Calculated properties

Q: What does GGA-PBE give for a (0 0 1)-oriented surface of Ti (titanium) (Fm-3m, No. 225) (thickness t = 8.2 Å)?
A: The surface energy is 1.6 J m-2.
Experiment gives Ti (P63/mmc) a mean surface energy of 1.7 J/m².

Task: estimate the GGA-PBE result for TaVN2 (Imm2, No. 44) (remark: doubtful).
Answer: DOS within ~0.2 eV of E_F 0.088 states/eV per atom

Q: What does GGA-PBEsol give for a (0 0 1)-oriented surface of rocksalt lead monotelluride (thickness t = 12.9 Å)?
A: The nearest-neighbor distance averaged over all atoms is 3.049 Å, the separation of the film's two opposite outermost atomic planes is 9.716 Å and the min. internuclear distance is 3.031 Å.

Task: estimate the LAK result for Mo_Nb in A15 triniobium aluminide (Pm-3n, No. 223) (1 out of 24).
Answer: DOS within ~0.4 eV of E_F 1.135 states/eV per atom

Q: What does PBE+D3 give for a (0 1 0)-oriented surface of CuBiTeSe (Pmc2_1, No. 26) (thickness t = 13.1 Å) (remark: doubtful: it includes the strain energy of another functional's geometry)?
A: The surface energy is 0.4 J m-2.

Task: estimate the optB88-vdW result for α-lithium metagallate (R-3m, No. 166) (remark: doubtful: it includes the strain energy of another functional's geometry).
Answer: formation energy from the elements -2.2 eV per atom

Q: What does MACE-MPA-0 (machine-learned potential) give for ZrSnGeSiO8 (P-1, No. 2)?
A: The volume per atom is 11 A^3/atom.

Q: What does GGA-PBEsol give for In_Si (site 2 of 4) in ordered Si1.5Ge0.5C (Pmm2, No. 25) (1 out of 12)?
A: The unit cell dimension a is 3.113 Å, the length of lattice vector b is 10.79 Å, the unit-cell edge length c is 4.832 Å, the average distance from the dopant site to its 2 nearest neighbors is 2.321 Å and the relative variation of the volume per atom is 3.089 %.

Q: What does GGA-PBE give for a (1 0 0)-oriented surface of ordered Sn0.5Si0.5O2 (P-42_1m, No. 113) (thickness t = 6.8 Å)?
A: The nearest-neighbor distance averaged over all atoms is 1.750 Å, the separation of the film's two opposite outermost atomic planes is 6.538 Å and the min. internuclear distance is 1.648 Å.

Task: estimate the GGA-PBE result for a (1 1 0)-oriented surface of IrNi2Au (Pmmm, No. 47) (thickness t = 8.7 Å).
Answer: surface energy 1.6 J m-2

Task: estimate the HSE03 result for P substituting for S (site 1 of 3) in W2S3Se (P3m1) (16.7% P) (remark: doubtful).
Answer: total magnetization of the cell 0.047 μ_B and highest spin magnetic moment among all atomic sites 0.028 μ_B

Q: What does HSE give for a (10-10) surface slab of CdSe (cadmium(II) selenide) (thickness ≈ 8 Å)?
A: The theoretical E_g (direct) is 2.192 eV.

Task: estimate the HSE06+D3(BJ)-ATM result for V substituting for Ti (site 1 of 2) in HfTi3O8 (Immm) (1 in 9) (remark: doubtful: the run may have ended in a false, metastable or unconverged electronic or spin state).
Answer: theoretical largest E_g near the Fermi energy 1.287 eV, theoretical HOMO-LUMO gap 0.198 eV and highest spin magnetic moment among all atomic sites 0.847 μ_B

Q: What does GGA-PBE give for a (1 0 0)-oriented surface of tetragonal hafnium(IV) oxide (thickness t = 8.9 Å)?
A: The ionization energy is 5.1 eV.

Task: estimate the MACE-MPA-0 (machine-learned potential) result for Y substituting for Hf (site 1 of 2) in Hf2Si3C5 (P3m1) (1 in 8).
Answer: substitutional energy 1.2 eV

Q: What does GGA-PBEsol give for the (0001) surface of V3S4 (P63/m) (8.0 Å film)?
A: The surface energy is 1.1 J m-2.

Task: estimate the GGA-PBE result for the (110) surface of ScBN2 (C2/m) (7.8 Å film).
Answer: electron affinity χ 2.5 eV

Q: What does r²SCAN give for Ag substituting for Cu in CuGaTe2 (R-3m) (1 in 7)?
A: The DOS within ~0.4 eV of E_F is 0.514 states/eV per atom.

Q: What does GGA-PBEsol give for a (11-20)-oriented surface of Pb4SnS2Se3 (R-3m, No. 166) (thickness t = 4.3 Å) (remark: doubtful: it includes the strain energy of another functional's geometry)?
A: The surface energy is 0.3 J m-2.

Task: estimate the GGA-PBEsol result for GaVC2 (R3m, No. 160) (remark: doubtful).
Answer: formation energy from the elements 0.5 eV per atom

Q: What does GGA-PBEsol give for InGaSeTe (R3m)?
A: The conduction-band effective mass is 0.08 m_0.

Q: What does r²SCAN give for TaNb5CN2 (Cm)?
A: The average distance from Ta to its 3 nearest neighbors is 2.159 Å and the average distance from Nb to its 3 nearest neighbors is 2.173 Å.

Q: What does LDA give for wurtzite indium monoarsenide (P6_3mc, No. 186)?
A: The formation energy from the elements is -0.2 eV per atom.
Measurements on InAs (F-43m) find a formation enthalpy of -58.6 kJ/mol (298 K).

Q: What does GGA-PBE give for neutral Co_Be in B2 BeCo (supercell size: 32 atoms)?
A: The total magnetization of the cell is 8.003 μ_B and the highest spin magnetic moment among all atomic sites is 1.777 μ_B.